Compound & Symmetry & Case & Method & Remark & Result \\
\hline
AlN (aluminium nitride) & - & tin on the aluminum site, charge 0, spin 1/2, about Cs symmetry, nucleus: Al with 4 N at 1.88 to 1.91 Å, 3.0 Å from the atom with the most spin, mean of 2 alike & HSE06 & this charge is never the stable one & aluminum-27 nuclear quadrupole coupling eQV_zz/h -2.25 MHz; η$_{EFG}$ 0.60; integrated spin magnetization in the atom's Voronoi volume 0.026 electrons; spin-up minus spin-down s occupation in the atom's PAW sphere -0.001 electrons; N$_{d}$↑ − N$_{d}$↓ in the atom's PAW sphere 0.002 electrons \\
alpha-aluminium oxide & R$\bar{3}$c & complex of magnesium on the aluminum site and carbon on the aluminum site, charge +3, spin 3/2, about C1 symmetry, nucleus: Al with 6 O at 1.83 to 2.02 Å, 2.02 Å from the atom with the most spin & DD-PBE0 on HSE06 geometries & the ground state is unsure & aluminum-27 nuclear quadrupole coupling eQV_zz/h 7.34 MHz; integrated spin magnetization in the atom's Voronoi volume -0.015 electrons \\